Compound  Symmetry  Method  Remark  Mixing energy relative to HgMg₃Te₄ and HgMg₃Se₄ in the Amm2 structure [meV atom⁻¹]
HgMg₃TeSe₃  No. 38  r2SCAN+SOC  doubtful: it includes the strain energy of another functional's geometry  -0.889